First-principles data

formula  symmetry  method  remark  energy of mixing ΔE_mix (reference states: TiO₂ and GeO₂, both in space group P6222) [meV/atom]
Ti₂GeO₆  C222  PBE  doubtful: it includes the strain energy of another functional's geometry  -27.16
TiGe2O6  C222  PBEsol+U  doubtful: it includes the strain energy of another functional's geometry  -20.97